Computed values

crystal	space group	theory	formation energy [eV/atom]
BrH$_{6}$IS$_{2}$	R3m	PET-OMAD-S+D3(BJ) (machine-learned potential)	-0.35